We ran r²SCAN on GdCoNi4 [Cmmm] (remark: doubtful: it includes the strain energy of another functional's geometry) and found that its energy of mixing from GdCo5 and GdNi5 in the P6/mmm structure is 5.549 meV/atom.